Calculated properties

At the LDA (VWN) level, a (0001) film of Co (approx. thickness 14 Å, Ir instead of the outermost Co) shows a net magnetic moment μ of 1.2 μ_B/atom.
At the PBEsol level, Ti3TaNbRu5 in Pm shows a volume of 15 A^3/atom.